Computed values

KBO₂ in #122 by HSE06 -> calculated band gap E_g 8.30 eV
Na3ReO5 in P3121 by HSE06 -> calculated band gap E_g 4.09 eV
Ge₂RuI₆ in #148 by HSE06 -> calculated band gap E_g 2.04 eV
TlCo₂AlO₆ (thallium cobalt aluminum oxide) in #12 by HSE06 -> calculated band gap E_g 2.82 eV
NiTc₂O₈ (nickel technetium oxide) in #147 by r2SCAN -> calculated band gap E_g 2.35 eV
CuCdBS₃ in #9 by HSEsol -> calculated band gap E_g 2.72 eV
Cs₂PdHg intermetallic in #225 by HSE06 -> calculated band gap E_g 0.00 eV
BaCdH₄ (barium cadmium hydride) in #11 by PBEsol -> calculated band gap E_g 1.71 eV
cubic perovskite RbPaO₃ by HSE06 -> calculated band gap E_g 4.97 eV
KBS₂ in #122 by HSEsol -> calculated band gap E_g 3.91 eV
LuRh₃H (lutetium rhodium hydride) in #221 by r2SCAN -> calculated band gap E_g 0.00 eV
YFe₄Rh₂ intermetallic in #136 by r2SCAN -> calculated band gap E_g 0.00 eV
Bi3O3(OH)F2 in P1 by G0W0 with spin-orbit coupling -> calculated band gap E_g 4.36 eV
Pd₂PtS₆ (palladium platinum sulfide) in #14, ISPIN = 1 by r²SCAN+rVV10 -> calculated band gap E_g 0.94 eV
Sr2C2S in Cmme, start: HSE06 by GW (G₀W₀@HSE06) -> calculated band gap E_g 4.13 eV
CsMgAlF₆ (cesium magnesium aluminum fluoride) in #74 by r²SCAN0 -> calculated band gap E_g 10.80 eV
ScHf₂TiN₅ (scandium hafnium titanium nitride) in #8 by r2SCAN -> calculated band gap E_g 1.76 eV
Cs₄Au₃F (cesium gold fluoride) in #119 by HSE06 -> calculated band gap E_g 1.80 eV
CoSeI in #59 by r²SCAN+rVV10 -> calculated band gap E_g 0.00 eV
KOH·2H2O in P42mc by HSE06 -> calculated band gap E_g 6.28 eV
KTi2F7 in I4/mmm by r2SCAN -> calculated band gap E_g 1.18 eV
FeO (iron oxide) in #150 by r²SCAN+U -> calculated band gap E_g 1.86 eV
BaCuSF in P4/nmm by DD-RSH-CAM with spin-orbit coupling -> calculated band gap E_g 3.82 eV [measured: band gap = 3.2 eV (P4/nmm, 298 K, bulk, undoped)]
ordered Na₀.₅Li₀.₅Ba in #221 by r2SCAN -> calculated band gap E_g 0.00 eV